Calculated properties

Crystal, Symmetry, Case, Method, Remark, Result
an N dangling bond (backed by two Ga and one Al) with added F near the interface of Si3N4 on the polar faces of Al0.25Ga0.75N, -, "1.1 Å into the Al0.25Ga0.75N from interface 2, the N face, (000-1), of Al0.25Ga0.75N against Si3N4", DFT-r2SCAN, "one site in one model; the site was built around H, so may be tight; a lower structure may be missing; the passivant doesn't stay bonded at the defect; the defect moves or rebonds away from this site; its depth differs with its charge; not checked against measurements", binding energy (positive if bound) relative to a free F atom (charge -1 before and after) 3.34 eV; binding energy (positive if bound) relative to a free F atom (Fermi level at mid-gap of Al0.25Ga0.75N) 3.34 eV; binding energy (positive if bound) relative to a free F atom (Fermi level at the CBM of Al0.25Ga0.75N) 4.54 eV
wurtzite AlN, P63mc, "Mg on Al's site next to Zn on Al's site, charge 0, spin 1, about Cs symmetry, nucleus: Al with 4 N at 1.88 to 1.93 Å, 4.94 Å from the atom with the most spin", DFT-HSE06, the isotropic part lacks core polarization, isotropic ²⁷Al hyperfine coupling a -10.1 MHz; axial ²⁷Al hyperfine coupling b (A∥ = a + 2b) 0.66 MHz
single V adatom on one-layer WS₂, -, -, r²SCAN+rVV10, this method missed its lab check on barriers, hopping diffusion barrier in the easiest direction 0.587 eV
monoclinic IGZO (InGaZnO₄), "P2/m, monoclinic", "complex formed by Mg substituting for Zn and N substituting for O, with its cations ordered, on the O site with 2 Ga + 2 Zn neighbours at a mean 2.03 Å, net spin 1 μB at charge 0 and 0 μB at charge -1", DFT-r2SCAN, the pair isn't bound at some charges, mass-weighted displacement ΔQ between the charge states (0/-1) 2.98 amu^½ Å; largest displacement of an atom between the charge states (0/-1) 0.20 Å
4H-silicon carbide, -, "complex formed by S substituting for C and H in an interstitial position, on the quasi-cubic site of C, net spin 0 μB at charge +3 and 1 μB at charge +2", HISS, a lower electronic state was found; it has rearranged away from the named sites; one charge is never the lowest (negative U); the pair isn't bound at some charges; one vibration describes it poorly; from an extrapolated curve; such values missed their lab check, "Huang Rhys factor (charge +2, from the geometry of charge +3) 16"
cubic intermetallic OsAl, "Pm3̄m, cubic", "Ti impurity, rich limits set by the pure elements or spontaneous vacancies, ignoring other compounds", DFT-r2SCAN, this method missed its lab check; this route is in doubt, "equilibrium activation energy of diffusion by Os vacancies, from its most stable site (Os-rich) 5.68 eV; equilibrium activation energy of diffusion by Os vacancies, from its most stable site (Al-rich) 3.18 eV"
"Ge(100)-(2×1) with one SH and one H on each dimer, all SH on the same side of the dimer row", -, "etch step (*Ge)2(*GeH)Ge(SH) + HF(g) → (*Ge)(*GeH)GeF(SH) + *GeH (HF breaking the Ge-Ge back bond), at a site where one Ge atom starts bonded to S at 2.26, Ge at 2.45, Ge at 2.46, Ge at 2.50 Å, 1.28 nm² cell", r²SCAN+rVV10, -, Ge-F distance at the transition state (a bond that the reaction forms) 2.10 Å; Ge-H distance at the transition state (a bond that the reaction forms) 1.88 Å; F-H distance at the transition state (a bond that the reaction breaks) 1.08 Å; Ge-Ge distance at the transition state (a bond that the reaction breaks) 3.22 Å; lower bound on the transition state's imaginary frequency 297 cm-1
P adsorbed on Cu(100), -, "1.7 P atoms/nm², most stable site", rev-vdW-DF2, -, vibrational frequency of P in the fixed host (lowest of three modes) 247 cm⁻¹; vibrational frequency of P in the fixed host (middle of three modes) 250 cm⁻¹; vibrational frequency of P in the fixed host (highest of three modes) 269 cm⁻¹
amorphous In-Ga-Zn-O (In:Ga:Zn = 5:1:3), -, "O atom (bonded to 2 In and 2 Zn; 3.07 Å from the defect) at an O vacancy holding one H (charge +1; as H on metal; the missing O was bonded to 3 In and 1 Zn; nearest metals Zn at 1.9 Å, In at 2.1 Å, In at 2.2 Å, In at 2.8 Å and Zn at 3.0 Å)", DFT-r2SCAN, "not checked against measurements; a learned potential made the glass; without the cell's charged background, about 0.2 eV higher per unit of positive charge; with the core hole its sign may differ", initial-state O 1s binding-energy shift (relative to its element's mean in the defect-free film) 0.11 eV; initial-state O 1s binding-energy shift (relative to the same atom without the defect) 0.03 eV
one Si atom on free-standing monolayer h-BN with a four-atom hole (one N and its three neighbours), -, -, r²SCAN+rVV10, barely checked against measurements, "binding energy (at its deepest site, against the free atom, positive if bound) 9.29 eV; energy relative to an adatom on the pristine sheet (at its deepest site) -8.55 eV"
the reaction Ir(acac)(CO)2* + O* → Ir(CH3C(O)CHC(CH2)O)(CO)2* + OH* on Ir(100), -, acac: acetylacetonate, optB88-vdW//rev-vdW-DF2, this method puts whole depositions too far uphill, reaction energy (each species adsorbed separately) -0.78 eV
orthorhombic-phase Hf₀.₅Zr₀.₅O₂ with TiN(111) top and bottom electrodes and 5.6 O atoms added per nm², -, Zr atom (bonded to 6 O at 2.08 to 2.40 Å and 1 N at 2.10 Å; bonded to the added N; 2.7 Å into the orthorhombic Hf0.5Zr0.5O2 from the electrode's outer plane that the polarization points away from) at N on O's site (1.3 Å outside the electrode's outer plane that the polarization points away from) in a stack, PBEsol ΔSCF on r²SCAN geometries, "atoms' shifts narrowly missed their lab check; one small model of the interface; the oxide has a head-to-head domain wall; without the defect, a final state screened by an electron from the metal, up to 1 eV under the poorly screened one; a final state screened by an electron from the metal, up to 1 eV under the poorly screened one", core-level Zr 3d binding-energy shift (relative to the same atom without the defect) -0.37 eV; initial-state part of the Zr 3d shift (relative to the same atom without the defect) -0.44 eV; final-state (screening) part of the Zr 3d shift (relative to the same atom without the defect) 0.07 eV
first transition state in the aqueous cleavage of the Sn-N bond of Sn(OH)3-NHSn(OH)3 (a cluster model of the oxidised surface of a nitride of Sn) by F⁻, -, "3 further explicit waters, etchant at 1 mol/L, a path on which the metal first binds the new group; at this point: Sn-F forms and H transfer", B3LYP-D4/C-PCM, -, Sn-N distance (bond to the leaving group) 2.191 Å; magnitude of the imaginary frequency 84 cm-1; Sn-F distance (forming bond) 2.990 Å; angle between the forming bond and the bond to the leaving group 93 degrees
"thermal ALD of Mo2N on Mo/N-terminated β-Mo2N(001) from Mo(CO)6, then (CH3)2NNH2", -, "doses: 10 Pa for 2 s then 100 Pa for 10 s, with 5 s purges", a mean-field microkinetic model on rev-vdW-DF2 (worse than guessing on published processes), "this model missed its lab check; the model lacks some of a nitride's states, so a lack of growth may be false; growth from the precursor alone may be false; the model has no sink for the precursor's carbon, so any that stays limits growth; saturation is unsure, as dense layers rebuild the surface; no growth of Mo2N, with solid C favoured; that may be false, as this functional puts deposition too far uphill; the precursor alone deposits more if its residues can form a compound", net Mo growth per cycle (300 °C) 0.00 atoms/nm²; net N growth per cycle (300 °C) 0.013 atoms/nm²; net Mo growth per cycle (400 °C) 0.00 atoms/nm²; net N growth per cycle (400 °C) 0.00 atoms/nm²
hexagonal niobium mononitride (NbN), "P6̄m2, hexagonal", "Ta substituting for Nb, rich limits set by the pure elements or spontaneous vacancies, ignoring other compounds", PBEsol on r²SCAN geometries, not checked against measurements, "solution energy (Nb-rich, Ta from bulk Ta) -0.02 eV; solution energy (N-rich, Ta from bulk Ta) -2.69 eV"
atomic H adsorbed on Al/Sc-terminated Al3Sc(111) precovered with 2.5 acac per nm², -, "2.03 nm² cell, acac: acetylacetonate", RPBE//rev-vdW-DF2, the same calculation in rev-vdW-DF2 missed its lab check on clean surfaces, formation energy (against H2(g)) -0.16 eV